Computed values

DFT (r2SCAN) predicts that Mg2TiRh4Sn (space group No. 123) has a DOS at the Fermi level (SOC included) of 0.26 per eV per atom.
DFT (r2SCAN) predicts that Nd3Pd6Sb5 (space group Pmmn) has a DOS at the Fermi level (SOC included) of 0.42 per eV per atom.
r²SCAN+rVV10 gives Ba6Pt2Au (space group No. 162) a DOS at the Fermi level (SOC included) of 0.62 per eV per atom.
DFT (r2SCAN) gives PuRu2SiC (space group No. 63) a DOS at the Fermi level (SOC included) of 0.85 per eV per atom.
DFT (r2SCAN) gives Ni2Pd3Pt3 (space group No. 71) a DOS at the Fermi level (SOC included) of 0.85 per eV per atom.
r²SCAN+rVV10 gives BaCaSb (space group No. 129) a DOS at the Fermi level (SOC included) of 0.36 per eV per atom.
DFT (r2SCAN) gives Mg4Pt (space group No. 55) a DOS at the Fermi level (SOC included) of 0.38 per eV per atom and a SOC-corrected cohesive energy of 2.79 eV atom⁻¹.
DFT (r2SCAN) predicts that ordered Hf0.5Ti0.5Ga (space group No. 109) has a DOS at the Fermi level (SOC included) of 0.36 per eV per atom.